PBEsol run on Nd2AuZnSi2 (No. 187), at a pressure of 6 GPa finished: ΔV/V_0 = -7.242 %
PBEsol run on CaPdSb2O6 (R3) finished: isotropic shear modulus μ (Hill approximation) = 21.73 GPa, aggregate Young's modulus Y (VRH) = 57.00 GPa, stiffness matrix element C11 = 121.6 GPa, stiffness matrix element C12 = 74.77 GPa, stiffness matrix element C13 = 23.54 GPa
MACE-MPA-0 (machine-learned potential) run on Sc2GaP (No. 63), -1% biaxial strain parallel to (001) (remark: without LO-TO splitting) finished: highest optical phonon frequency at Γ = 370 1/cm
optB86b-vdW run on As2Te5 (No. 12) (remark: doubtful: it includes the strain energy of another functional's geometry) finished: formation enthalpy = 0.07 eV per atom